At the r²SCAN level, a neutral v_Lu center in orthorhombic LuLaO3 (under lutetium-rich conditions) shows a formation energy before geometry optimization of 15.33 eV and a net magnetic moment change Δμ of 1 Bohr magnetons.